Relaxed structures from a DFT study of Ni on B's site in Al7BN8 (Cm)

They can include metastable forms and reference structures, such as a clean host or a free molecule. Learned potentials proposed many of the starting structures, and made any amorphous part.

A periodic cell (Al105B14N120Ni, charge +1, atomic moments summing to 1.8 μB), relaxed in r2SCAN:
240
Lattice="9.7746 -9.1373 5.2844 -9.7746 -9.1373 -5.2844 4.8652 -9.1373 -10.5552" pbc="T T T"
N -1.797 -19.9 -13.21
Al -4.859 -16.688 -13.168
N -1.796 -16.65 -13.21
Al 0.055 -22.87 -13.134
Al 0.055 -13.678 -13.134
N 0.816 -21.342 -12.281
Ni -2.325 -18.275 -12.296
N 0.579 -18.274 -12.269
N -4.242 -15.216 -12.274
N 0.816 -15.207 -12.281
Al -2.405 -15.14 -12.254
N 2.967 -21.326 -10.674
N 2.968 -15.223 -10.673
N -1.919 -12.175 -10.679
Al 4.866 -21.318 -10.552
Al -4.906 -15.224 -10.556
Al 4.866 -15.231 -10.552
Al -0.02 -12.178 -10.554
N 3.121 -24.365 -10.531
Al 0.115 -21.327 -10.528
Al 0.026 -18.274 -10.499
N 3.102 -18.274 -10.532
N -1.766 -15.224 -10.529
Al 0.115 -15.221 -10.527
N 3.121 -12.183 -10.531
N -1.874 -18.275 -10.422
Al 2.473 -10.692 -9.653
N 5.485 -25.907 -9.643
Al 2.478 -22.878 -9.64
N 5.484 -22.816 -9.632
N 0.614 -19.789 -9.62
Al 2.494 -19.774 -9.634
N 5.475 -19.819 -9.632
N 0.614 -16.76 -9.62
Al 2.494 -16.774 -9.634
N -4.289 -16.717 -9.623
Al -2.411 -16.67 -9.569
N 5.475 -16.73 -9.631
N -4.279 -13.731 -9.64
Al -2.399 -13.723 -9.636
N 0.598 -13.675 -9.632
Al 2.478 -13.67 -9.64
N 5.484 -13.733 -9.631
N 0.598 -10.683 -9.633
N 5.484 -10.642 -9.642
Al 4.942 -22.839 -7.855
Al 4.944 -19.783 -7.851
Al 4.944 -16.767 -7.851
Al -4.819 -13.695 -7.862
Al 0.064 -13.716 -7.852
Al 4.942 -13.711 -7.854
Al -4.818 -10.673 -7.863
Al 4.916 -10.724 -7.883
Al 0.063 -10.647 -7.855
N 3.027 -22.969 -7.797
N 7.913 -22.67 -7.798
N 7.91 -19.912 -7.796
Al 0.068 -19.815 -7.84
Al 9.828 -19.804 -7.848
N 3.028 -19.672 -7.792
N 3.029 -16.877 -7.792
Al 0.069 -16.734 -7.841
Al 9.828 -16.745 -7.848
N -1.85 -16.608 -7.756
N 7.91 -16.638 -7.795
N 7.914 -13.879 -7.798
N -1.853 -13.829 -7.792
N 3.027 -13.58 -7.796
N -6.737 -10.79 -7.808
N 3.016 -10.79 -7.801
N -1.853 -10.533 -7.8
N 3.016 -7.485 -7.801
N 0.653 -21.326 -6.984
Al 2.492 -21.321 -6.977
N 5.697 -21.312 -7.009
B 7.328 -21.297 -6.995
N 10.419 -21.313 -6.983
N 0.811 -18.275 -7.009
B 2.443 -18.274 -6.991
N 5.531 -18.275 -6.988
Al 7.37 -18.275 -6.973
N 10.582 -18.275 -7.005
B 7.328 -15.253 -6.995
N -4.07 -15.224 -7.008
B -2.438 -15.221 -6.975
N 0.653 -15.223 -6.984
Al 2.492 -15.228 -6.977
N 5.697 -15.237 -7.009
N 10.419 -15.237 -6.984
Al 7.37 -12.272 -6.97
B -7.319 -12.198 -7.019
N -4.229 -12.184 -7.002
Al -2.39 -12.18 -6.983
N 0.813 -12.182 -7.012
B 2.438 -12.19 -6.991
N 5.533 -12.196 -6.989
N -4.067 -9.137 -7.022
B -2.436 -9.137 -7.003
N 0.654 -9.137 -6.991
Al 2.492 -9.137 -6.978
N 5.541 -9.137 -7.006
N 2.97 -18.274 -5.398
N 12.741 -18.274 -5.389
N -1.912 -15.224 -5.385
N 7.856 -15.237 -5.395
N -6.787 -12.209 -5.437
N 2.971 -12.18 -5.399
N -1.903 -9.137 -5.405
N 2.971 -6.093 -5.399
N 3.131 -21.321 -5.254
Al 5.008 -21.318 -5.251
Al 4.871 -18.274 -5.272
Al -0.012 -15.226 -5.27
N 3.131 -15.228 -5.254
Al 5.008 -15.231 -5.251
Al 9.754 -15.233 -5.27
Al -4.887 -12.189 -5.29
N -1.751 -12.188 -5.258
Al 0.123 -12.184 -5.255
Al 4.869 -12.187 -5.271
N -6.635 -9.137 -5.264
Al -4.752 -9.137 -5.267
Al -0.007 -9.137 -5.276
Al 0.123 -6.09 -5.255
Al 0.122 -18.275 -5.248
N 8.012 -18.274 -5.249
Al 9.886 -18.274 -5.249
N 8.008 -12.188 -5.245
N 3.114 -9.137 -5.244
Al 4.979 -9.137 -5.191
N 0.609 -19.825 -4.356
Al 2.49 -19.83 -4.367
N 5.492 -19.77 -4.355
Al 7.372 -19.762 -4.359
Al -2.395 -16.784 -4.358
N 5.492 -16.778 -4.355
Al 7.372 -16.787 -4.358
N 0.609 -16.725 -4.356
Al 2.49 -16.719 -4.366
Al 12.248 -16.72 -4.369
N -4.279 -13.679 -4.355
Al -2.395 -13.67 -4.361
N 0.61 -13.729 -4.355
Al 2.489 -13.738 -4.368
N 5.495 -13.68 -4.355
Al 7.375 -13.689 -4.352
Al -7.281 -10.667 -4.446
N -4.254 -10.687 -4.381
Al -2.376 -10.692 -4.379
N 0.6 -10.635 -4.35
Al 2.479 -10.634 -4.357
Al -7.28 -7.607 -4.447
N -4.254 -7.587 -4.382
Al -2.376 -7.582 -4.379
N 0.6 -7.638 -4.35
Al 2.48 -7.64 -4.357
N 0.61 -4.545 -4.355
Al 2.489 -4.536 -4.368
N 10.373 -16.728 -4.349
N 10.372 -13.736 -4.347
N 5.486 -10.694 -4.338
Al 7.363 -10.741 -4.285
Al 0.074 -16.763 -2.578
Al 9.838 -16.765 -2.571
Al 4.956 -16.738 -2.579
Al 0.073 -13.691 -2.579
Al 4.956 -13.716 -2.577
Al 9.838 -13.696 -2.568
Al -4.75 -10.696 -2.605
Al 0.061 -10.667 -2.572
Al 4.946 -10.652 -2.557
Al -4.75 -7.578 -2.605
Al 0.061 -7.607 -2.572
Al 4.946 -7.621 -2.557
Al 0.073 -4.583 -2.579
N -1.843 -16.878 -2.516
N 7.922 -16.878 -2.515
N 3.038 -16.621 -2.524
N 3.038 -13.822 -2.53
N -1.843 -13.581 -2.518
N 7.922 -13.582 -2.508
N -1.865 -10.782 -2.518
N 7.925 -10.803 -2.472
N 3.032 -10.533 -2.517
N 3.032 -7.741 -2.517
N -1.865 -7.492 -2.518
N -1.843 -4.693 -2.518
N 3.038 -4.452 -2.53
N 0.664 -18.275 -1.714
Al 2.505 -18.275 -1.716
Al -2.382 -15.231 -1.702
N 0.824 -15.225 -1.742
B 2.456 -15.214 -1.735
N 5.545 -15.227 -1.717
Al 7.385 -15.231 -1.699
N 10.588 -15.23 -1.727
B 12.213 -15.221 -1.707
B -2.423 -12.198 -1.712
N 0.654 -12.179 -1.714
Al 2.495 -12.181 -1.702
N 5.705 -12.187 -1.723
B 7.337 -12.191 -1.691
Al -2.403 -9.137 -1.7
N 0.816 -9.137 -1.732
B 2.448 -9.137 -1.713
N 5.541 -9.137 -1.707
Al 7.382 -9.137 -1.681
B -2.423 -6.076 -1.712
N 0.654 -6.096 -1.714
Al 2.495 -6.093 -1.701
Al -2.382 -3.043 -1.702
N 0.824 -3.05 -1.741
N 2.987 -15.203 -0.153
N 7.862 -12.188 -0.1
N 2.978 -9.137 -0.118
Al 0.128 -15.218 0.012
Al 4.887 -15.222 -0.005
N 8.024 -15.224 0.027
N 3.136 -12.174 0.022
Al 5.013 -12.182 0.032
Al 9.763 -12.186 0.014
Al 0.122 -9.137 0.021
Al 4.879 -9.137 0.011
N 8.02 -9.137 0.04
N 3.136 -6.101 0.022
Al 5.013 -6.093 0.032
Al 0.129 -3.056 0.013
Al 2.5 -13.662 0.908
N 5.496 -13.733 0.929
Al 7.379 -13.741 0.924
Al 2.493 -10.688 0.915
N 5.498 -10.634 0.929
Al 7.38 -10.628 0.927
Al 2.493 -7.587 0.916
N 5.498 -7.641 0.929
Al 2.5 -4.613 0.908
Al 9.848 -10.649 2.706
N 7.932 -10.534 2.768
B 7.345 -9.137 3.565
Al 9.772 -9.137 5.283

A periodic cell (Al105B14N120Ni, charge -2, atomic moments summing to 1 μB), relaxed in r2SCAN:
240
Lattice="9.7746 -9.1373 5.2844 -9.7746 -9.1373 -5.2844 4.8652 -9.1373 -10.5552" pbc="T T T"
N -1.718 -20.081 -13.282
N -1.718 -16.468 -13.282
Al 0.038 -22.851 -13.122
Al -4.873 -16.717 -13.149
Al 0.038 -13.699 -13.122
Ni -2.43 -18.274 -12.566
N 0.849 -21.343 -12.275
N 0.581 -18.275 -12.272
N -4.249 -15.211 -12.274
Al -2.403 -15.152 -12.259
N 0.849 -15.207 -12.276
N 2.988 -21.323 -10.67
N 2.988 -15.227 -10.67
N -1.919 -12.173 -10.667
Al -4.906 -15.233 -10.561
Al -0.023 -12.185 -10.553
N 3.117 -24.355 -10.538
Al 0.11 -21.314 -10.533
Al 4.876 -21.324 -10.547
Al -0.041 -18.274 -10.501
N 3.115 -18.274 -10.536
N -1.767 -15.219 -10.52
Al 0.11 -15.235 -10.533
Al 4.876 -15.225 -10.547
N 3.117 -12.194 -10.538
Al 4.866 -9.137 -10.54
N -1.836 -18.274 -10.262
N 5.466 -25.9 -9.646
Al 2.48 -22.867 -9.643
N 5.492 -22.819 -9.63
N 0.633 -19.793 -9.624
Al 2.49 -19.772 -9.642
N 5.482 -19.819 -9.63
N 0.633 -16.756 -9.624
Al 2.49 -16.778 -9.641
N -4.304 -16.716 -9.624
Al -2.412 -16.706 -9.587
N 5.482 -16.73 -9.63
N -4.284 -13.729 -9.638
Al -2.401 -13.731 -9.635
N 0.601 -13.68 -9.635
Al 2.48 -13.682 -9.643
N 5.491 -13.731 -9.63
N 0.595 -10.686 -9.641
Al 2.473 -10.707 -9.646
N 5.466 -10.65 -9.647
Al 4.939 -22.846 -7.854
Al 0.05 -19.818 -7.862
Al 4.941 -19.782 -7.85
Al 4.942 -16.768 -7.85
Al 0.049 -16.733 -7.862
Al -4.816 -13.694 -7.859
Al 0.058 -13.72 -7.856
Al 4.939 -13.704 -7.854
Al -4.817 -10.668 -7.859
Al 4.902 -10.696 -7.865
Al 0.086 -10.644 -7.852
N 3.023 -22.95 -7.805
N 7.896 -22.624 -7.768
N 7.912 -19.899 -7.796
Al 9.825 -19.805 -7.847
N 3.028 -19.667 -7.795
N 3.029 -16.883 -7.794
N 7.912 -16.65 -7.796
Al 9.825 -16.745 -7.847
N 7.896 -13.925 -7.768
N -1.854 -13.82 -7.793
N 3.023 -13.6 -7.805
N -6.734 -10.781 -7.819
N 2.982 -10.844 -7.807
N -1.839 -10.532 -7.797
N 2.982 -7.431 -7.807
N -1.87 -16.568 -7.734
N 0.646 -21.321 -6.984
Al 2.487 -21.316 -6.981
N 5.687 -21.308 -7.012
B 7.335 -21.312 -7.01
N 10.416 -21.318 -6.987
N 0.8 -18.275 -7.017
B 2.441 -18.275 -7.003
N 5.532 -18.275 -6.985
Al 7.373 -18.275 -6.972
N 10.581 -18.275 -7.005
N -4.078 -15.223 -7.001
B -2.432 -15.24 -6.977
N 0.647 -15.229 -6.984
Al 2.487 -15.234 -6.98
N 5.686 -15.242 -7.013
B 7.335 -15.237 -7.01
N 10.416 -15.232 -6.987
Al 7.371 -12.26 -6.975
B -7.311 -12.198 -6.998
N -4.226 -12.18 -6.998
Al -2.385 -12.178 -6.978
N 0.8 -12.193 -7.01
B 2.43 -12.176 -7.014
N 5.525 -12.201 -6.991
N -4.053 -9.137 -7.022
B -2.417 -9.137 -7.002
N 0.699 -9.137 -6.997
Al 2.574 -9.137 -6.975
N 5.303 -9.138 -7.029
N -6.799 -12.195 -5.471
N 2.969 -18.274 -5.4
N 12.733 -18.275 -5.383
N -1.916 -15.216 -5.365
N 7.856 -15.239 -5.383
N 2.966 -12.181 -5.397
N -1.864 -9.137 -5.417
N 2.966 -6.093 -5.397
N 3.129 -21.318 -5.256
Al 5.009 -21.319 -5.254
Al 0.118 -18.275 -5.256
Al 4.871 -18.275 -5.27
Al -0.017 -15.226 -5.269
N 3.13 -15.231 -5.256
Al 5.009 -15.23 -5.254
Al 9.752 -15.227 -5.269
Al -4.899 -12.162 -5.279
N -1.743 -12.188 -5.254
Al 0.128 -12.189 -5.253
Al 4.869 -12.179 -5.277
N -6.618 -9.137 -5.277
Al -4.74 -9.138 -5.258
Al 0.03 -9.137 -5.285
Al 0.128 -6.086 -5.253
N 8.011 -18.275 -5.247
Al 9.886 -18.275 -5.248
N 8.007 -12.193 -5.236
N 3.084 -9.137 -5.203
Al 4.979 -9.137 -5.243
N 0.605 -19.822 -4.356
Al 2.488 -19.829 -4.366
N 5.496 -19.771 -4.353
Al 7.379 -19.765 -4.353
Al -2.395 -16.781 -4.358
N 5.496 -16.779 -4.354
Al 7.379 -16.785 -4.353
N 0.605 -16.727 -4.356
Al 2.488 -16.72 -4.366
N 10.369 -16.726 -4.356
Al 12.248 -16.705 -4.361
Al -2.404 -13.66 -4.354
N 0.616 -13.733 -4.354
Al 2.496 -13.734 -4.371
N 5.491 -13.683 -4.354
Al 7.373 -13.682 -4.352
N 10.375 -13.731 -4.35
N -4.21 -10.679 -4.389
Al -2.355 -10.681 -4.38
Al -7.281 -10.643 -4.385
Al -7.28 -7.632 -4.385
N -4.21 -7.596 -4.389
Al -2.355 -7.593 -4.38
N 0.616 -4.542 -4.354
Al 2.496 -4.54 -4.371
N -4.292 -13.669 -4.349
N 5.471 -10.696 -4.339
Al 7.363 -10.705 -4.303
N 0.602 -10.643 -4.345
Al 2.483 -10.633 -4.348
N 0.602 -7.632 -4.345
Al 2.483 -7.641 -4.348
Al 0.075 -16.763 -2.573
Al 9.861 -16.768 -2.568
Al 4.958 -16.743 -2.575
Al 0.076 -13.693 -2.58
Al 4.958 -13.717 -2.575
Al 9.832 -13.693 -2.572
Al -4.774 -10.705 -2.614
Al 0.065 -10.668 -2.569
Al 4.95 -10.652 -2.567
Al -4.774 -7.57 -2.614
Al 0.065 -7.606 -2.569
Al 4.95 -7.622 -2.567
Al 0.075 -4.582 -2.58
N -1.846 -16.878 -2.514
N 7.936 -16.88 -2.513
N 3.041 -16.631 -2.534
N 3.042 -13.814 -2.534
N -1.836 -13.582 -2.521
N 7.921 -13.591 -2.509
N -1.847 -10.775 -2.517
N 3.034 -10.534 -2.502
N 3.034 -7.74 -2.501
N -1.847 -7.5 -2.517
N -1.837 -4.693 -2.52
N 3.041 -4.46 -2.534
N 7.905 -10.844 -2.449
N 0.66 -18.275 -1.71
Al 2.505 -18.274 -1.706
Al -2.383 -15.225 -1.705
N 0.818 -15.223 -1.745
B 2.464 -15.214 -1.714
N 5.549 -15.231 -1.714
Al 7.39 -15.233 -1.694
N 10.575 -15.22 -1.726
B 12.204 -15.236 -1.73
B -2.423 -12.198 -1.704
N 0.661 -12.182 -1.711
Al 2.502 -12.183 -1.696
N 5.696 -12.188 -1.717
B 7.342 -12.172 -1.693
Al -2.423 -9.137 -1.699
N 0.824 -9.137 -1.729
B 2.454 -9.137 -1.709
N 5.542 -9.137 -1.708
Al 7.385 -9.137 -1.704
B -2.423 -6.077 -1.704
N 0.661 -6.093 -1.711
Al 2.502 -6.091 -1.696
N 0.818 -3.052 -1.745
Al -2.383 -3.05 -1.705
N 2.977 -15.216 -0.186
N 7.858 -12.195 -0.081
N 2.984 -9.137 -0.112
Al 0.133 -15.222 0.016
Al 4.877 -15.25 0.005
N 8.032 -15.223 0.031
N 3.132 -12.185 0.033
Al 5.009 -12.191 0.034
Al 9.758 -12.187 0.015
Al 0.126 -9.138 0.022
Al 4.884 -9.137 0.007
N 8.014 -9.137 0.034
N 3.131 -6.09 0.033
Al 5.008 -6.084 0.034
Al 0.132 -3.053 0.016
Al 7.37 -13.752 0.93
Al 2.508 -13.69 0.923
N 5.483 -13.743 0.936
Al 2.499 -10.69 0.921
N 5.498 -10.637 0.929
Al 7.38 -10.631 0.926
Al 2.499 -7.585 0.921
N 5.498 -7.638 0.929
Al 2.508 -4.584 0.924
Al 9.849 -10.649 2.711
N 7.929 -10.534 2.77
B 7.347 -9.137 3.577

A periodic cell (Al105B14N120Ni, atomic moments summing to 2.6 μB), relaxed in r2SCAN with forces of up to 0.13 eV/Å left:
240
Lattice="9.7746 -9.1373 5.2844 -9.7746 -9.1373 -5.2844 4.8652 -9.1373 -10.5552" pbc="T T T"
N -1.77 -19.913 -13.215
Al -4.882 -16.707 -13.155
N -1.77 -16.637 -13.215
Al 0.053 -22.865 -13.132
Al 0.053 -13.684 -13.132
N 0.825 -21.342 -12.282
Ni -2.377 -18.275 -12.299
N 0.601 -18.275 -12.27
N -4.244 -15.222 -12.276
Al -2.402 -15.156 -12.263
N 0.825 -15.208 -12.282
N 2.974 -21.327 -10.673
N 2.974 -15.223 -10.673
N -1.92 -12.178 -10.678
Al 4.869 -21.32 -10.551
Al -4.907 -15.232 -10.559
Al 4.869 -15.229 -10.55
Al -0.022 -12.182 -10.556
N 3.119 -24.365 -10.533
Al 0.114 -21.321 -10.531
Al 0.021 -18.275 -10.504
N 3.112 -18.274 -10.531
N -1.767 -15.228 -10.531
Al 0.115 -15.229 -10.531
N 3.119 -12.184 -10.532
Al 4.865 -9.137 -10.547
N -1.848 -18.275 -10.41
N 5.483 -25.906 -9.637
Al 2.478 -22.876 -9.641
N 5.487 -22.818 -9.631
N 0.624 -19.791 -9.62
Al 2.497 -19.774 -9.636
N 5.48 -19.82 -9.631
N 0.624 -16.759 -9.62
Al 2.497 -16.775 -9.635
N -4.292 -16.724 -9.626
Al -2.409 -16.689 -9.581
N 5.48 -16.729 -9.631
N -4.282 -13.735 -9.641
Al -2.401 -13.73 -9.639
N 0.597 -13.678 -9.634
Al 2.479 -13.673 -9.641
N 5.487 -13.732 -9.631
N 0.591 -10.685 -9.638
Al 2.466 -10.695 -9.65
N 5.482 -10.643 -9.637
Al 4.942 -22.845 -7.853
Al 4.945 -19.784 -7.851
Al 4.946 -16.765 -7.85
Al -4.819 -13.697 -7.863
Al 0.062 -13.72 -7.855
Al 4.942 -13.703 -7.854
Al -4.817 -10.672 -7.862
Al 4.893 -10.704 -7.871
Al 0.066 -10.647 -7.856
N 3.025 -22.965 -7.799
N 7.912 -22.669 -7.793
N 7.912 -19.911 -7.794
Al 0.067 -19.814 -7.846
Al 9.829 -19.805 -7.848
N 3.031 -19.672 -7.791
N 3.032 -16.878 -7.791
Al 0.067 -16.735 -7.847
Al 9.828 -16.745 -7.848
N -1.852 -16.606 -7.758
N 7.911 -16.639 -7.794
N 7.911 -13.881 -7.794
N -1.854 -13.83 -7.794
N 3.025 -13.584 -7.798
N -6.735 -10.788 -7.808
N 2.993 -10.804 -7.805
N -1.852 -10.534 -7.801
N 2.993 -7.47 -7.805
N 0.652 -21.324 -6.984
Al 2.492 -21.321 -6.978
N 5.696 -21.313 -7.01
B 7.329 -21.303 -6.995
N 10.419 -21.314 -6.985
N 0.812 -18.275 -7.009
B 2.445 -18.275 -6.992
N 5.532 -18.275 -6.988
Al 7.371 -18.275 -6.972
N 10.581 -18.275 -7.006
N -4.071 -15.226 -7.008
B -2.438 -15.224 -6.979
N 0.652 -15.226 -6.984
Al 2.492 -15.229 -6.978
N 5.696 -15.235 -7.01
B 7.329 -15.247 -6.996
N 10.419 -15.235 -6.986
Al 7.372 -12.256 -6.979
B -7.318 -12.196 -7.014
N -4.23 -12.186 -7.002
Al -2.39 -12.182 -6.984
N 0.804 -12.187 -7.012
B 2.429 -12.186 -6.999
N 5.53 -12.189 -6.992
N -4.066 -9.137 -7.022
B -2.434 -9.137 -7.002
N 0.653 -9.137 -6.993
Al 2.498 -9.137 -6.978
N 5.446 -9.137 -7.013
N 2.972 -18.274 -5.395
N 12.738 -18.275 -5.387
N -1.912 -15.225 -5.384
N 7.854 -15.234 -5.393
N -6.787 -12.206 -5.439
N 2.967 -12.18 -5.401
N -1.895 -9.137 -5.408
N 2.966 -6.093 -5.401
N 3.131 -21.32 -5.254
Al 5.008 -21.32 -5.252
Al 4.873 -18.274 -5.272
Al 9.883 -18.274 -5.251
Al -0.011 -15.227 -5.27
N 3.131 -15.229 -5.254
Al 5.008 -15.228 -5.252
Al 9.752 -15.23 -5.272
Al -4.886 -12.185 -5.287
N -1.751 -12.19 -5.259
Al 0.122 -12.187 -5.254
Al 4.868 -12.18 -5.274
N -6.634 -9.137 -5.258
Al -4.749 -9.138 -5.263
Al -0.001 -9.137 -5.276
Al 0.122 -6.087 -5.254
Al 0.123 -18.275 -5.25
N 8.009 -18.275 -5.248
N 8.007 -12.184 -5.246
N 3.086 -9.137 -5.232
Al 4.953 -9.137 -5.217
N 0.609 -19.823 -4.354
Al 2.49 -19.831 -4.364
N 5.491 -19.772 -4.354
Al 7.372 -19.764 -4.358
Al -2.393 -16.784 -4.358
N 5.491 -16.777 -4.355
Al 7.372 -16.785 -4.358
N 0.609 -16.726 -4.354
Al 2.49 -16.718 -4.364
N 10.365 -16.727 -4.354
Al 12.241 -16.716 -4.365
N -4.278 -13.679 -4.355
Al -2.395 -13.67 -4.361
N 0.61 -13.731 -4.355
Al 2.49 -13.736 -4.37
N 5.492 -13.677 -4.356
Al 7.373 -13.681 -4.355
Al -7.276 -10.669 -4.426
N -4.242 -10.687 -4.385
Al -2.371 -10.69 -4.379
Al 2.473 -10.634 -4.355
Al -7.276 -7.606 -4.426
N -4.242 -7.588 -4.385
Al -2.371 -7.584 -4.379
Al 2.473 -7.639 -4.355
N 0.61 -4.543 -4.354
Al 2.49 -4.537 -4.369
N 10.371 -13.734 -4.35
N 5.482 -10.687 -4.342
Al 7.365 -10.723 -4.296
N 0.595 -10.639 -4.348
N 0.595 -7.635 -4.348
Al 0.075 -16.764 -2.575
Al 9.84 -16.765 -2.572
Al 4.957 -16.739 -2.578
Al 0.075 -13.692 -2.578
Al 4.956 -13.714 -2.578
Al 9.836 -13.692 -2.57
Al -4.754 -10.693 -2.606
Al 0.062 -10.669 -2.57
Al 4.946 -10.65 -2.563
Al -4.754 -7.582 -2.606
Al 0.062 -7.605 -2.57
Al 4.946 -7.623 -2.563
Al 0.075 -4.582 -2.578
N -1.842 -16.877 -2.516
N 7.923 -16.878 -2.516
N 3.039 -16.624 -2.523
N 3.038 -13.822 -2.53
N -1.84 -13.583 -2.52
N 7.92 -13.581 -2.51
N -1.856 -10.784 -2.518
N 7.922 -10.805 -2.474
N 3.032 -10.534 -2.514
N 3.032 -7.74 -2.514
N -1.856 -7.49 -2.518
N -1.84 -4.691 -2.52
N 3.038 -4.452 -2.529
N 0.664 -18.274 -1.708
Al 2.506 -18.274 -1.707
Al -2.382 -15.23 -1.702
N 0.824 -15.225 -1.739
B 2.457 -15.216 -1.73
N 5.544 -15.225 -1.718
Al 7.384 -15.23 -1.7
N 10.578 -15.225 -1.728
B 12.204 -15.225 -1.715
B -2.421 -12.196 -1.711
N 0.658 -12.181 -1.713
Al 2.498 -12.181 -1.7
N 5.704 -12.185 -1.724
B 7.337 -12.187 -1.695
Al -2.398 -9.137 -1.7
N 0.82 -9.137 -1.732
B 2.45 -9.137 -1.713
N 5.541 -9.137 -1.706
Al 7.383 -9.137 -1.686
B -2.421 -6.078 -1.711
N 0.658 -6.094 -1.713
Al 2.498 -6.093 -1.7
Al -2.382 -3.045 -1.702
N 0.824 -3.049 -1.739
N 2.987 -15.206 -0.154
N 7.862 -12.187 -0.1
N 2.98 -9.137 -0.116
Al 0.129 -15.222 0.017
Al 4.888 -15.226 -0.003
N 8.024 -15.222 0.025
N 3.138 -12.176 0.024
Al 5.014 -12.182 0.031
Al 9.763 -12.185 0.014
Al 0.127 -9.137 0.022
Al 4.88 -9.137 0.01
N 8.02 -9.137 0.038
N 3.138 -6.099 0.024
Al 5.014 -6.092 0.031
Al 0.129 -3.053 0.017
Al 2.503 -13.666 0.912
N 5.496 -13.733 0.93
Al 7.379 -13.741 0.924
Al 2.497 -10.689 0.917
N 5.5 -10.634 0.929
Al 7.381 -10.628 0.927
Al 2.497 -7.586 0.917
N 5.5 -7.641 0.929
Al 2.503 -4.609 0.912
Al 9.85 -10.647 2.709
N 7.933 -10.534 2.769
B 7.346 -9.137 3.569

A periodic cell (Al42B5N48Ni, charge +1, net moment 2 μB), relaxed in HSE06:
96
Lattice="9.7657 0 0.0055 4.8829 -9.1373 0.0027 -0.0177 0 -10.5579" pbc="T T T"
Al 5.002 -6.08 -10.545
N 12.895 -6.093 -10.534
Al 9.883 -3.059 -10.542
N 8.011 -3.045 -10.537
N 3.12 -0.001 -10.53
Al 5.003 0 -10.544
Al 7.361 -7.604 -9.716
N 10.382 -7.588 -9.654
Al 12.256 -7.587 -9.668
N 5.496 -1.55 -9.657
Al 7.371 -1.553 -9.671
Al 2.475 -1.534 -9.72
N 5.482 -7.634 -9.642
Al 2.482 -4.616 -9.647
N 10.366 -4.597 -9.625
N 5.483 -4.541 -9.629
Al 7.365 -4.523 -9.644
N 10.363 -1.505 -9.639
Al 9.893 -7.581 -7.878
Al 4.905 -7.547 -7.89
N 7.976 -7.527 -7.919
Al 4.945 -4.579 -7.856
Al 9.827 -4.56 -7.853
N 3.086 -1.608 -7.923
Al 5.009 -1.555 -7.881
Al 9.781 -1.593 -7.887
N 12.766 -7.494 -7.798
N 3.029 -4.748 -7.793
N 7.91 -4.391 -7.789
N 7.875 -1.646 -7.8
Ni 7.449 -9.136 -7.015
N 5.537 -6.089 -6.991
N 10.598 -6.079 -6.999
B 12.22 -6.085 -6.987
Al 7.373 -6.007 -6.972
Al 2.487 -3.129 -6.976
N 5.711 -3.059 -7.004
B 7.336 -3.049 -6.993
N 10.417 -3.05 -6.989
N 0.631 -0.005 -7.012
N 5.477 0 -6.99
Al 7.354 -0.001 -6.975
N 12.744 -6.095 -5.402
N 7.86 -3.042 -5.406
Al 4.876 -6.089 -5.273
N 8.012 -6.09 -5.251
Al 5.01 -3.051 -5.251
N 3.128 -3.046 -5.255
Al 9.757 -3.049 -5.27
N 7.897 -9.136 -5.159
Al 9.804 -9.136 -5.218
Al 9.894 -6.087 -5.247
Al 0.089 -0.001 -5.185
N 7.987 0 -5.247
N 5.497 -4.597 -4.357
Al 7.378 -4.591 -4.359
Al 2.496 -4.545 -4.362
N 10.38 -4.541 -4.355
Al 7.38 -1.503 -4.35
N 5.485 -7.583 -4.34
N 10.387 -7.624 -4.34
Al 12.263 -7.634 -4.347
Al 7.366 -7.534 -4.29
Al 2.483 -1.602 -4.293
N 10.367 -1.555 -4.337
N 5.503 -1.513 -4.344
Al 4.954 -7.62 -2.557
Al 9.847 -7.596 -2.56
Al 4.961 -4.558 -2.579
Al 9.844 -4.58 -2.576
Al 4.963 -1.542 -2.564
Al 9.837 -1.518 -2.554
N 12.805 -7.748 -2.509
N 7.927 -7.46 -2.481
N 7.925 -4.694 -2.523
N 3.043 -4.444 -2.526
N 3.043 -1.677 -2.484
N 7.922 -1.39 -2.511
N 5.718 -6.085 -1.735
B 7.35 -6.072 -1.713
N 10.438 -6.084 -1.711
Al 12.274 -6.089 -1.7
B 2.466 -3.066 -1.716
N 5.554 -3.053 -1.714
N 10.6 -3.053 -1.732
Al 7.391 -3.049 -1.703
N 0.672 0 -1.716
Al 2.511 0 -1.706
N 5.714 0 -1.739
B 7.343 -0.001 -1.723
N 7.868 -6.061 -0.146
N 2.984 -3.078 -0.15
N 7.87 -0.001 -0.133
Al 9.768 -6.084 -0.004
Al 4.885 -3.055 -0.007
Al 0.001 -0.001 -0.006
